[DFT-r2SCAN] Ni8Sn3 (C2/m): elastic Debye temperature = 345.9 K
[HSE06+D3] COSe (R3m), under 1 GPa: change in volume = -14.13 %
[GW (G₀W₀@HSE06)] InScY₂N₄ (Pmm2): calculated band gap = 1.89 eV
[DFT-HSE06] C15 HfNi2 (Fd-3m): bulk modulus = 187 GPa
[DFT-r2SCAN] Au₃MnTi₄ (P4/mmm): density of states within about 0.2 eV of the Fermi level = 0.652 states/eV per atom, spin polarisation near the Fermi level = 12.14 %, largest spin moment on one atom = 0.760 μB
[TM] CaSrRb₂AsP (Pm), -1.5% [100] uniaxial strain: electron effective mass = 0.25 electron masses
[DFT-r2SCAN] RhRb₃H₆ (Fm3̄m): bulk modulus = 25 GPa
[BEEF-vdW] beta-WB, -0.8% [010] uniaxial strain: density of states within about 0.2 eV of the Fermi level = 0.406 states/eV per atom, mean Fermi velocity = 6.407 10⁵ m/s, energy relative to the unstrained cell = 0.682 meV/atom, uniaxial stress, positive in tension = -2.893 GPa
[DFT-PBEsol] Al₃Pd₂Y (P6/mmm): density of states within about 0.2 eV of the Fermi level = 0.422 states/eV per atom, shear modulus (Hill average) = 70.12 GPa, Young's modulus (Hill average) = 176.9 GPa, elastic constant C11 = 201.3 GPa, elastic constant C12 = 70.47 GPa, elastic constant C13 = 80.55 GPa
[DFT-PBEsol] CuAu₃Co (C2/c) (remark: not the ground state): magnetic moment = 0.33 μB per atom
[vdW-DF2] Zn₂SrTl₂S₄ (C2/m): hole mass (harmonic mean over directions) = 0.581 m_e
[DFT (LDA)] hexagonal La2O3 (P-3m1) (remark: doubtful): electron effective mass = 1.27 electron masses
[DFT-PBEsol] ZnCo₂RuSc₄ (R3̄m): elastic constant C33 = 198.9 GPa, elastic constant C44 = 51.43 GPa, Poisson's ratio (Hill average) = 0.318, longitudinal speed of sound in a polycrystal = 5.549 km/s, transverse speed of sound in a polycrystal = 2.864 km/s, elastic Debye temperature = 381.5 K
[DFT-PBEsol] MoVB₃ (Amm2), Amm2 ordered phase, 39% dissimilar pairs: volume = 8.7 Å³ per atom
[SOGGA] RaAs₂O₆ (P3̄1m), +2.4% [11̄00] uniaxial strain: volume = 14.1 Å³ per atom
[DFT-HSE06] PdSrF₆ (R3̄): elastic constant C33 = 33.15 GPa, elastic constant C44 = 20.93 GPa, Poisson's ratio (Hill average) = 0.077, longitudinal speed of sound in a polycrystal = 2.440 km/s, transverse speed of sound in a polycrystal = 1.652 km/s, elastic Debye temperature = 209.9 K
[r²SCAN+SOC] ZrAu₃NaSe₂S₂ (Cmm2), using the NaAg₃ZrSe₂S₂ cell parameters: calculated smallest direct gap = 0.397 eV
[GFN1-xTB (tight binding)] Ga4SbAs3 (P63mc): bulk modulus = 57 GPa
[DFT-HSE06] GaAlIn₂Se₆ (P1): calculated band gap = 2.01 eV
[r²SCAN+rVV10] Mo₂O₂ICl₇ (P1), (100)-plane biaxial strain: +1.5%, cell clamped out of plane (remark: doubtful): hole mass (harmonic mean over directions) = 3.691 m_e
[DFT-PBEsol] MgSiO3 post-perovskite (Cmcm), -3% biaxial strain in the (001) plane, other dimensions held: reflectance at 589 nm = 8.820 %, refractive index at 589 nm = 1.845, extinction coefficient at 589 nm = 0.000, refractive index at 193 nm = 2.091, extinction coefficient at 193 nm = 0.074; vs experiment: unstrained MgSiO3 (enstatite (orthorhombic)): refractive index = 1.65 (at 589 nm, single value)
[DFT (LDA)] CrCoCl₆ (R3̄): density of states within about 0.2 eV of the Fermi level = 0.814 states/eV per atom, spin polarisation near the Fermi level = -96.35 %, largest spin moment on one atom = 2.384 μB
[PBEsol+DMFT] Mn₂TiTe₆ (C2/m), +1.5% shear, axes [010] and [001]: largest lasting moment of a d shell in the paramagnet = 2.904 μB, largest instantaneous moment of a d shell = 3.181 μB
[DD-PBE0] TaCuAgLiTe₄ (P222): calculated band gap = 1.82 eV
[DFT-PBEsol] Cu₄Cl₂IBr (I4̄): electron effective mass = 0.16 electron masses
[optB88-vdW] Ti2CuAl (Pmmm), +3% biaxial strain in the (001) plane, other dimensions held: density of states within about 0.2 eV of the Fermi level = 0.894 states/eV per atom, energy relative to the unstrained cell = 22.69 meV/atom, mean in-plane stress, positive in tension = 7.458 GPa
[DFT (LDA)] D03 AlFe₃, -1% (111) biaxial strain: magnetic moment = 0.78 μB per atom; vs experiment: unstrained AlFe3 (Fm-3m): saturation moment per atom = 1.3 μB
[optPBE-vdW] GaAl2Sb3 (P3m1): volume = 30.4 Å³ per atom
[DFT-r2SCAN] CuBaPO₄ (I4̄): density = 4.266 g/cm³, mean distance to the nearest neighbour = 1.777 Å, lattice constant a = 5.741 Å, lattice constant c = 6.988 Å, mean distance from the O site to its 2 nearest neighbours = 1.805 Å
[PBEsol+U] Bi₂SmO₄Cl (P4/mmm): density of states within about 0.2 eV of the Fermi level = 0.489 states/eV per atom, spin polarisation near the Fermi level = 100 %, largest spin moment on one atom = 5.023 μB
[PBEsol+DMFT] AgCu2Cl4 (P-42m), at 2 GPa: largest lasting moment of a d shell in the paramagnet = 0.007 μB, largest instantaneous moment of a d shell = 0.161 μB, mass enhancement of the quasiparticles = 1.000
[DFT-r2SCAN] CrRaS₂ (P4/nmm), ferromagnetically ordered: calculated band gap = 0.00 eV